Calculated properties

| compound | case | method | remark | log10 of the forward rate constant in s⁻¹ from the reactant state at 100 °C | log10 of the forward rate constant in s⁻¹ from the reactant state at 200 °C | log10 of the forward rate constant in s⁻¹ from the reactant state at 300 °C | log10 of the forward rate constant in s⁻¹ from the reactant state at 400 °C |
|---|---|---|---|---|---|---|---|
| a-SiO2 (4.1 OH/nm²) | reaction O-H* + O-Pd(acac)* → (O)2Pd* + Hacac (later ligand exchange; following O-H* + Pd(acac)2 → O-Pd(acac)* + Hacac; the grafted Pd is bonded to one O and one OH of the surface), 1.45 nm² surface cell | transition-state theory on rev-vdW-DF2//r2SCAN+rVV10 | r2SCAN+rVV10 missed its lab check on barriers; may be largely strain; one patch of a glass that a learned potential made; the products lie above the transition state | 0.5 | 3.1 | 4.8 | 6.0 |